Crystal	Symmetry	System	Method	Result
Y4TiSb5	P-3m1	-	r2SCAN+rVV10	ρ 5.96 g/cc; energy relative to competing phases 47 meV per atom; cohesion energy 4.82 eV per atom; density of states at the Fermi energy 0.16 per eV per atom
ZrFeSn2	Pmma	-	r2SCAN meta-GGA	ρ 7.87 g/cc; energy relative to competing phases 23 meV per atom; cohesion energy 4.52 eV per atom; density of states at the Fermi energy 0.38 per eV per atom
GdZrO4	P1	-	r2SCAN meta-GGA	ρ 6.25 g/cc; energy relative to competing phases 81 meV per atom; cohesion energy 6.88 eV per atom
Pt3In2As4	Pca21	without spin polarization	r2SCAN+rVV10	ρ 10.80 g/cc; cohesion energy 4.49 eV per atom; density of states at the Fermi energy 0.234 per eV per atom
YCrC2	P63/mmc	-	r2SCAN meta-GGA	ρ 5.71 g/cc; energy relative to competing phases 46 meV per atom; cohesion energy 5.98 eV per atom; density of states at the Fermi energy 0.38 per eV per atom
Sc2Pd5Bi3	R-3m	-	r2SCAN+rVV10	ρ 10.70 g/cc; energy relative to competing phases 136 meV per atom; cohesion energy 4.39 eV per atom; density of states at the Fermi energy 0.44 per eV per atom
YGaTiO5	Pbam	-	r2SCAN meta-GGA	ρ 5.26 g/cc
TaB6	P3m1	-	r2SCAN meta-GGA	ρ 6.75 g/cc; energy relative to competing phases 118 meV per atom; cohesion energy 6.67 eV per atom; density of states at the Fermi energy 0.16 per eV per atom
MoH2F8	Cmc21	-	r2SCAN+rVV10	ρ 3.28 g/cc; energy relative to competing phases 9 meV per atom; cohesion energy 3.94 eV per atom
TiTaO4	I41/a	-	r2SCAN+U	ρ 7.08 g/cc; energy relative to competing phases -42 meV per atom
Cs2NaLuAl2V8Si14O46	P1	-	r2SCAN+U+rVV10	ρ 2.64 g/cc; energy relative to competing phases 73 meV per atom
Fe2PdS4	Pmn21	-	r2SCAN+rVV10	ρ 6.02 g/cc; energy relative to competing phases 82 meV per atom; cohesion energy 4.25 eV per atom; density of states at the Fermi energy 0.20 per eV per atom
MoBC	P63mc	-	r2SCAN meta-GGA	ρ 7.42 g/cc; energy relative to competing phases 282 meV per atom; cohesion energy 6.55 eV per atom; density of states at the Fermi energy 0.38 per eV per atom
YMo2N3	I-4m2	-	r2SCAN meta-GGA	ρ 6.77 g/cc; energy relative to competing phases 239 meV per atom; cohesion energy 5.77 eV per atom; density of states at the Fermi energy 0.43 per eV per atom
Ba2WPN5	P21	-	r2SCAN meta-GGA	ρ 5.88 g/cc; energy relative to competing phases 78 meV per atom; cohesion energy 5.31 eV per atom
InNb3O6	P21/c	-	r2SCAN meta-GGA	ρ 5.96 g/cc; energy relative to competing phases 45 meV per atom; cohesion energy 6.34 eV per atom; density of states at the Fermi energy 0.03 per eV per atom